Calculated properties

Task: estimate the r2SCAN meta-GGA result for double perovskite TaYbBa2O6.
Answer: calculated band gap 0.88 eV

Q: What does r2SCAN meta-GGA give for EuCu4As2 (space group R-3m)?
A: The calculated band gap is 0.00 eV.

Q: What does r2SCAN meta-GGA give for ordered Hf0.75Ti0.25O2 (space group No. 121)?
A: The calculated band gap is 3.88 eV.

Q: What does r2SCAN meta-GGA give for PtBa2O3 (space group No. 71)?
A: The calculated band gap is 0.38 eV.